r²SCAN gives the (N_O–F_O) defect complex in α-aluminum oxide (space group #167) (energetically preferred configuration in each charge state) (remark: not checked against measurements) a P_min (q = 0), lowest principal value of the elastic dipole tensor Pij (P > 0 for expansion) of 3.6 eV, an intermediate eigenvalue of the elastic dipole tensor in charge state 0 (positive for lattice expansion) of 6.7 eV and a highest principal component of the elastic dipole tensor, P_max (charge state 0, positive for expansion of the host) of 8.5 eV.